First-principles data

## α-cristobalite SiO2(101) with 4.9 single silanols per nm², band of the skeletal bend at CH bonded to two C and Hf (the 2nd highest in wavenumber of 3 such; 2 modes per cell) at the reacting site after the step O-H* + Hf(MeCp)2Me(OMe) → O-Hf(MeCp)2Me* + MeOH, 1.6 nm² cell
DFT (PBEsol) results
remark: not checked against measurements; the product may have lower forms
infrared intensity (per cell, field normal to the surface): 0.2 km/mol